First-principles data

compound; space group; method; remark; result
Mn2(NH3)S2; P21/m; r2SCAN+rVV10; -; computed smallest direct band-gap energy E_g,dir 2.31 eV
TlInO2Cl2; Pmm2; r2SCAN+rVV10; -; cell volume per atom 20.1 Å³ per atom
rubidium tin bromide (RbSnBr3); Pna21; DFT-HSE06; -; computed E_g 1.70 eV
CuMnSeI; P4/nmm; DFT-r2SCAN; -; net spin moment 0.00 μB per atom
3R-tantalum carbosulfide; -; r2SCAN+D3; -; cell volume per atom 15.7 Å³ per atom
Hf3TaC4; R-3m; DFT-r2SCAN; -; "elastic shear modulus 212.2 GPa; elastic modulus 504 GPa"
K2Mg2W2O9; P321; r2SCAN+rVV10; -; cell volume per atom 13.3 Å³ per atom
Ba2Ag3O4Br2; I4/mmm; DFT-r2SCAN; the crystal is unstable; energy required to liberate one O2 molecule -0.36 eV per molecule